First-principles data

DFT-r2SCAN run on Sn3GeSi (R3m), +3.6% shear strain between [1-100] and [0001] finished: min. optical phonon freq. at Γ (imag. as negative) = 30.65 cm⁻¹